Computed values

anatase TiO2 with 1 In for Ti and 1 F for O in 16 formula units, lowest arrangement found, stress-free, space group Pmm2 by r2SCAN+rVV10 (remark: not checked against measurements) -> average Ti bond length 1.942 angstrom, minimum first-shell bond length R_min of Ti 1.850 angstrom, Ti-site ECoN 5.9, maximum displacement of titanium atoms from their ideal sites 0.15 angstrom, average In bond length 2.121 angstrom, minimum first-shell bond length R_min of In 2.043 angstrom
Dy-substituted rutile TiO2 with interstitial hydrogen (16-f.u. supercell, 1 Dy_Ti, 1 H_i), most stable configuration found, fully relaxed cell, P1 symmetry by r2SCAN+rVV10 (remark: not checked against measurements; the rutile cell can't hold a distortion that may lower it) -> average Ti bond length 1.951 angstrom, minimum first-shell bond length R_min of Ti 1.847 angstrom, Ti-site ECoN 5.8, maximum displacement of titanium atoms from their ideal sites 0.22 angstrom, average Dy bond length 2.194 angstrom, minimum first-shell bond length R_min of Dy 2.171 angstrom